DFT results

| Compound | Space group | Case | Method | Remark | Result |
|---|---|---|---|---|---|
| orthorhombic Ga$_9$Pd$_2$Lu$_3$ | Immm, No. 71 | structure optimized with r2SCAN, axes chosen so that c > b > a | r2SCAN+SOC + Boltzmann transport with a constant relaxation time | the same calculation in r2SCAN missed its lab check on Hall coefficients for a constant mean free path; a component's sign depends on the scattering that is assumed | normal Hall coefficient at 295 K (low field along a, negative for n-type conduction) 6.38 ×10⁻¹⁰ m³/C; low-field ordinary Hall constant at 295 K for a field applied along the b direction (positive if hole-like) 4.45 ×10⁻¹⁰ m³/C; 295 K low-field ordinary Hall coefficient (B along c, electrons negative, holes positive) 5.95 ×10⁻¹⁰ m³/C; orientationally averaged weak-field ordinary Hall coefficient at 295 K 5.59 ×10⁻¹⁰ m³/C |
| 4H-SiC | P63mc | Cl on C's site, 4H polytype, charge 0, spin 1/2, on the hexagonal site of C, about Cs symmetry, nucleus: C with 4 Si at 1.88 to 1.89 Å, 4.38 Å from the atom with the most spin, mean of 2 alike | PBEsol on HSE06 geometries | - | ¹³C isotropic hyperfine parameter a$_{iso}$ 20.9 MHz; axial component b of the carbon-13 hyperfine tensor (A∥ = a + 2b) 1.49 MHz; Voronoi spin population of the atom 0.016 electrons |
| gas-phase abstraction Ru(EtCp)2 + CH3 → Ru(cyclo[C(CHCH3)CHCHCHCH])(EtCp) + CH4 | - | - | r2SCAN-D4//ωB97X-D3(BJ) | the same calculation in ωB97M-V missed its lab check on activation energies | 298 K activation enthalpy for the doublet channel measured from the separated-reactant asymptote 24.4 kJ/mol |
| β-Si$_3$N$_4$(0001) terminated by 6.0 NH$_2$ and 6.0 NH per nm², after substitution of 0.7 NH$_2$ per nm² by Cl | - | reaction NH2(surface) + 1/2 Cl2(g) → Cl(surface) + 1/2 N2(g) + H2(g), cell area 1.50 nm² | rev-vdW-DF2//r2SCAN+rVV10 | not checked against measurements | cumulative average reaction energy up to this coverage, starting from zero -0.45 eV |
| hydrogen interstitial (H_i) in amorphous In-Ga oxide with In:Ga = 1:5 | - | in charge state +1, bonded as H–O(Ga)2 with O–Ga distances 1.89, 2.00 Å, next O 2.27 Å from H | r²SCAN | a learned potential made the glass; this method's wavenumbers just missed their lab check | O-H stretching frequency in the harmonic approximation 3705 1/cm; O–H bond length 0.967 Å; Bader net charge on hydrogen 0.59 e |
| bare Pt(111) | - | tetrakis(dimethylamido)hafnium adsorbed on a full inhibitor layer of aniline (bound by aniline → aniline*; 1.8 per nm²), less one molecule per cell,, 1.67 nm² cell | r2SCAN+rVV10 | not checked against measurements | molecular E$_{ads}$, negative for exothermic adsorption -2.73 eV |
| gas-phase protolysis Ru(C2H5)Cp(CO)2 + H2O2 → Ru(OOH)Cp(CO)2 + C2H6 | - | - | transition-state theory with Eckart tunneling on ωB97M-V//ωB97X-D3(BJ) | this method missed its lab check on rates | high-pressure-limit log₁₀(reaction efficiency per collision) at 100 °C -32.2; high-pressure-limit log₁₀(reaction efficiency per collision) at 200 °C -26.6; high-pressure-limit log₁₀(reaction efficiency per collision) at 300 °C -22.8; high-pressure-limit log₁₀(reaction efficiency per collision) at 400 °C -20.2 |
| the reaction CH3NH* → CH3* + NH* on Si-terminated hexagonal MoSi2(10-11) | - | - | r2SCAN+rVV10//rev-vdW-DF2 | not checked against measurements | energy change of the surface reaction, each species adsorbed on its own -0.37 eV |
| gaseous Nb(OEt)2⁻ | - | triplet, anion of: diethoxoniobium | PBE0-D3(BJ)//ωB97X-D3(BJ) | the singlet is spin-contaminated, so the true gap is probably about twice this | electronic energy difference (singlet minus triplet) 0.26 eV |
| As_2O≡Ga• centre near the interface of Al$_2$O$_3$ on Ga-terminated GaAs(001) | - | 0.5 Å into the GaAs from interface 2, the lower cation-terminated (001) face of GaAs against Al2O3, total charge 0, reaction: Ga-H → bare Ga + H in a nearby bond | RPBE | one path at one site in one model; not checked against measurements | forward reaction barrier 2.18 eV; activation energy for the reverse reaction, E$_a$,r 0.19 eV; reaction energy 1.98 eV |
| anatase TiO$_2$ with 1 Ti replaced by Be plus 1 Be interstitial per 16 f.u. | - | most stable configuration found, fully relaxed cell | GGA-PBEsol | the same calculation in r2SCAN+rVV10 missed its lab check; the rutile cell is partly reconstructed; the rutile cell can't hold a distortion that may lower it; these methods wrongly put other TiO2 phases below rutile | E$_{rel}$ (rutile reference) 22.1 meV per formula unit |
| perovskite modification of SrTiO$_3$ | - | (001) film clamped to the lattice of BaSnO3, space group Ima2, pseudocubic axes a ≤ b | GGA-PBEsol | not checked against measurements; omits the quantum motion that keeps real SrTiO3 non-polar | polar displacement parallel to a averaged over titanium sites 0.218 Å; average Ti polar off-centering along b 0.218 Å; mean polar displacement Δ_Ti along c 0.000 Å |